Calculated properties

According to vdW-DF-C09, ordered Sr1.5Ca0.5ZnWO6 (No. 1) (remark: doubtful) has an average electron effective mass of 1.96 mₑ.
At the PBE+D3(BJ) level, MoWSe6 (P4cc) (remark: doubtful: the gap is so narrow that the bands may be inverted) shows an average electron effective mass of 0.31 mₑ.
At the PBE+D3(BJ) level, a 2D sheet of HfSSe (No. 12) (1-layer) shows an average electron effective mass of 0.32 mₑ.
At the r2SCAN level, ordered YIn0.5Ga0.5AlN3 (No. 1) shows an average electron effective mass of 0.40 mₑ.